First-principles data

[Zn(C4H13N3)(H2O)3]²⁺(aq), octahedral, singlet, ligand bound by 3 amine N; ligand, in any protonation state: diethylenetriamine by ωB97M-V/SMD//B3LYP-D4 with 12 explicit outer waters -> total outer-water charge (IAO) 0.37 e